First-principles data

Q: What does B3LYP-D4/C-PCM with no outer waters give for [GaCl3(H2O)](aq) (tetrahedral, singlet)?
A: The Ga–Cl bond distance is 2.187 Å and the length of the Ga–O(aqua) bond is 1.991 Å.

Q: What does B3LYP-D4/C-PCM with no outer waters give for the aqueous [GaCl2(H2O)4]⁺ ion (octahedral, singlet)?
A: The Ga–Cl bond distance is 2.271 Å and the length of the Ga–O(aqua) bond is 2.074 Å.